HSE06, as a correction to r2SCAN+rVV10 predicts that a monoclinic CuAlTeSe(010) slab (space group Cc) has a HSE06 E_vac − E_VBM at the most stable surface of 5.72 eV and a depth of the HSE06 conduction band minimum below the vacuum level of 3.31 eV.
PBEsol predicts that a tetragonal HfAu2(001) slab (space group I4/mmm) has a vacuum work function of 5.32 eV.
r2SCAN gives a neutral Ag vacancy in AgHg2GaS4 (space group I-42m) (Ag-rich) a defect formation energy of 1.04 eV.
r2SCAN predicts that YMnIr (space group P1) has a largest atomic magnetic moment of 3.61 μ_B, a saturation magnetization of 0.01 T, a spin polarization ratio at the Fermi energy (absolute value) of 13 % and a min(E_non-FM) − E_FM of -127.6 meV per magnetic atom.
r2SCAN+U gives orthorhombic MnFeO(BO3) (space group Pnma) a ΔH_f of -2.17 eV/atom.
the study of adsorption in BEEF-vdW (on RPBE's structures) predicts that the (100) surface of PdAsSe (space group P213) (slab: large) has a Bayesian error estimate for the OOH adsorption energy (BEEF-vdW) of 0.27 eV.
r2SCAN predicts that a dilute Ag impurity in tetragonal Mo3Si4 (space group I4/mmm) has an E_sol(Ag) of 2.65 eV, a silver solution energy E_sol at saturation of 2.65 eV and a relaxation volume of the Ag solute of 5.3 Å3.
r2SCAN predicts that orthorhombic LuTiTaO6 (space group Pna21) has a direction-averaged CLTE at room temperature (full QHA with r2SCAN) of 7.2 ×10⁻⁶ K⁻¹ and a percentage of the positive CTE contribution offset by negative-Grüneisen modes at room temperature (r2SCAN) of 0.00 %.